First-principles data

mBJ run on tetragonal Hf₂GeSiO₈ in P-4m2, (001)-plane biaxial strain: +1.5%, cell clamped out of plane finished: calculated band gap = 4.0 eV
LDA run on triclinic C₁₀H₆Cl₆N₂O₂ in P-1 finished: calculated band gap = 2.6 eV
GGA-PBEsol run on orthorhombic Pt₄In₃Sn in Fmmm, lattice fixed to that of Pt₄In₃Ga finished: mean distance to the nearest neighbour = 2.793 Å, mean distance from the Sn site to its 8 nearest neighbours = 2.795 Å
GGA-PBEsol run on rhombohedral NbW₂Mo₃Co₇ in R3m, (0001)-plane biaxial strain: -3.6%, cell clamped out of plane finished: net moment = 0.0 μB/atom
r²SCAN run on orthorhombic Fe₇Ni in Pmmm, (001) in-plane biaxial strain of -1.5% finished: longest distance from Ni to its first shell of neighbours = 2.478 Å, strain normal to the (001) plane = 1.187 %
r²SCAN run on monoclinic Mg₂SnO₄ in C2/m, -0.75% uniaxial strain parallel to [100] finished: lattice constant a = 10.73 Å, lattice constant b = 3.171 Å, lattice constant c = 5.139 Å, density = 4.826 g/cm³, mean distance to the nearest neighbour = 1.970 Å, shortest distance from O to its first shell of neighbours = 1.960 Å; vs experimental value: unstrained Mg2SnO4 (spinel, Fd-3m): density 4.864 g/cm³ (X-ray density)
HSE run on orthorhombic MgZn₂HgSe₄ in Ama2 finished: energy relative to the I-4 order = 2.634 meV/atom
HSE run on trigonal MgMnCl₆ in P312 finished: mean electron mass = 1.13 m_e
PET-OMAD-S (machine-learned potential) run on Tl2PbBr4 in C2/m, -1.2% uniaxial strain along [100] finished: energy relative to the unstrained cell = 0.085 meV/atom, uniaxial stress, positive in tension = -0.057 GPa
LDA run on triclinic C₁₀H₁₀Au₂Cl₂N₂S₂ in P-1 finished: calculated smallest direct gap = 2.091 eV
WC run on monoclinic MnFePdNi in P2/m (remark: not the ground state) finished: density of states within about 0.2 eV of the Fermi level = 0.861 states/eV per atom, mean Fermi velocity = 3.172 10⁵ m/s, spin polarisation near the Fermi level = -43.76 %, largest spin moment on one atom = 3.322 μB
PBEsol+SOC run on TiFeNiGa in F-43m (remark: not the ground state; doubtful) finished: net moment = 0.2 μB/atom
HISS+SOC run on monoclinic Pt₂AgAuGa₄ in Pm, (010)-plane biaxial strain: +2%, cell clamped out of plane finished: calculated band gap = 0.0 eV
PET-OMat-S (machine-learned potential) run on rhombohedral InGa₄As₃P₂ in R3m finished: shear modulus (Hill average) = 36.56 GPa, Young's modulus (Hill average) = 91.63 GPa, elastic constant C11 = 114.5 GPa, elastic constant C12 = 37.07 GPa, elastic constant C13 = 30.74 GPa, elastic constant C33 = 131.1 GPa
r²SCAN run on monoclinic Ag₂Te₂S in C2/m finished: volume = 27 Å³/atom
GGA-PBEsol run on orthorhombic V₅Si in Cmmm, (001) in-plane biaxial strain of -2% finished: volume = 13 Å³/atom